DFT results

* SnGe2N4 (P2_1/m): DFT-HSE06 (remark: doubtful: it includes the strain energy of another functional's geometry) mixing enthalpy with respect to P63/m Sn3N4 and P63/m Ge3N4 37.27 meV atom⁻¹